Simulation summary

hexagonal RaSr$_{2}$ (space group P6$_{3}$/mmc) was studied in r2SCAN, where its mass per unit volume equals 3.37 g/cm3 and its atomization energy per atom equals 1.63 eV/atom.